First-principles data

## polar orthorhombic (Pca21) HfO2 with Sr on 3.12% of the cation sites and compensating vacancies on 1.56% of the O sites, (111) film at +1% biaxial strain, one quasi-random Hf31SrO63 cell, uniform polarization reversal with the polar and spacer layers swapping roles
r²SCAN+rVV10 results
remark: this method missed its lab check; another path to the same state is lower; real films switch at far lower fields
intrinsic coercive field from the maximum slope of the switching path, forward: 14.7 MV/cm
intrinsic coercive field from the maximum slope of the switching path, backward: 14.2 MV/cm